DFT results

SnHgSe2 (space group #160) by RS-DDH → theoretical width of the largest electronic gap close to EF 0.748 eV, theoretical ε(lowest unoccupied) − ε(highest occupied) 0.748 eV
Ta2NbW3 (space group C2/m), Hf substituting for Ta (site 2 of 3), 1 in 12 by DFT (PBEsol) → substitution energy 0.67 eV